DFT results

Calculations on MnIr2Ge [Fm-3m] with DFT-HSE06 yield a net moment of 1.25 μB/atom.
With DFT-PBEsol, we obtain for TaCo4Al3 [I4/mmm] a net moment of 0.26 μB/atom.
Calculations on Fe5Co6In [Immm] (biaxial ε_∥ = -0.8%, (001) plane) with DFT-HSE06 yield a net moment of 2.08 μB/atom.
Calculations on NbCoNi2Al4 [P4/mmm] with MS-B86bl yield a net moment of 0.16 μB/atom.
Calculations on MnCu4ZnInGa [P4/mmm] with DFT-PBEsol yield a net moment of 0.42 μB/atom.
Calculations on PuF3 [P63/mmc] with PBEsol+SOC yield a net moment of 1.16 μB/atom.
With DFT-r2SCAN, we obtain for BaSrZrMnO6 [F-43m] (parallel spins) a net moment of 0.30 μB/atom.
With PBEsol+SOC, we obtain for MnPd2Li [Fm-3m] a net moment of 1.11 μB/atom.
With DFT-r2SCAN, we obtain for Hf3FeCo2 [P4/mmm] (remark: doubtful) a net moment of 0.38 μB/atom.
With PBEsol+SOC, we obtain for FeIr3 [Pm-3m] (+0.8% [001] uniaxial strain) a net moment of 0.00 μB/atom.
With DFT-PBEsol, we obtain for FeCoSn4 [I422] a net moment of 0.14 μB/atom.
With SCAN+rVV10, we obtain for Fe14CoPt [I4/mmm] a net moment of 2.43 μB/atom.